Simulation summary

We ran LAK on r²SCAN geometries on an In atom (with a share of the trapped electrons; neighbours O at 2.03, 2.19 and 2.20 Å; nearest metal In at 2.77 Å; 1.98 Å from the defect) at an O vacancy (charge 0; the missing O was bonded to 3 In and 1 Zn; nearest metals In at 1.5 Å, In at 2.0 Å, Zn at 2.8 Å, In at 2.8 Å and In at 3.3 Å) in low-density amorphous InGaZnO4 (5.24 g/cm³) (remark: such values missed their lab check, which had only other elements; a learned potential made the glass) and found that its ¹¹⁵In quadrupolar coupling constant C_Q is -406 MHz and its asymmetry parameter η of the electric field gradient tensor is 0.14.